Simulation summary

At the r²SCAN-L level, InCdAsS (#160) shows a V/N of 27.3 A^3/atom.
According to mBEEF, PbLiSb (#129) has a V/N of 24.8 A^3/atom.